Simulation summary

We ran PBE+U on MnBPO5 in P3121 and found that its formation energy from the elements is -2.59 eV per atom.
When TaMoSe4 in P2/m is calculated with r2SCAN+rVV10 (remark: doubtful: it includes the strain energy of another functional's geometry), the formation energy from the elements is -0.70 eV per atom.
We ran MACE-MPA-0 (machine-learned potential) on C3GePb4 in #156 (remark: doubtful: it includes the strain energy of another functional's geometry) and found that its formation energy from the elements is 1.19 eV per atom.
Measurements on SrO (Fm-3m) find a formation enthalpy of -141.1 kcal/mol (NaCl type). When rock-salt strontium oxide in #225 is calculated with PBEsol, the formation energy from the elements is -2.83 eV per atom.
When Hf3Se2Te6Ti in #156 is calculated with rev-vdW-DF2, the formation energy from the elements is -0.76 eV per atom.
When BN2Sc in #38 is calculated with SevenNet-0 (machine-learned potential), the formation energy from the elements is -1.11 eV per atom.
When Th2AlAu3 in P-6m2 is calculated with MACE-MPA-0 (machine-learned potential), the formation energy from the elements is -0.66 eV per atom.
When C2Hf2SiTa in #156 is calculated with PET-OMat-S (machine-learned potential), the formation energy from the elements is -0.81 eV per atom.
When MoO6W in #35 is calculated with WC (remark: doubtful: it includes the strain energy of another functional's geometry), the formation energy from the elements is -2.09 eV per atom.
When Pb2SSe in #25 is calculated with revPBE (remark: doubtful: it includes the strain energy of another functional's geometry), the formation energy from the elements is -0.51 eV per atom.
When SSeTe2Zn4 in #10 is calculated with MACE-MPA-0 (machine-learned potential), the formation energy from the elements is -0.30 eV per atom.
We ran PBE on MgFe6In6 in P6/mmm and found that its formation energy from the elements is 0.10 eV per atom.
In experiments on FeCr2O4 (Fd-3m), the formation enthalpy is -1444.7 kJ/mol (chromite, 298 K). When FeCr2O4 in Fd-3m is calculated with r2SCAN, the formation energy from the elements is -2.13 eV per atom.
We ran PBE on ZrHfN2 in P4/mmm and found that its formation energy from the elements is -1.75 eV per atom.
When Al2GaIn2N5 in #8 is calculated with LDA, the formation energy from the elements is -0.91 eV per atom.
We ran PBE on BNbSiZr in #160 and found that its formation energy from the elements is -0.51 eV per atom.